Calculated properties

InAlSc2Y2Sb6 [P2/m, #10] was studied in GGA-PBEsol, where its density of states N(E) averaged over approximately E_F ± 0.4 eV equals 0.465 states/eV per atom.